Within rev-vdW-DF2, 1T-PtSe₂ (monolayer, free-standing), defect: Sn adatom is found to have an equilibrium charge state at midgap of 0.00 e.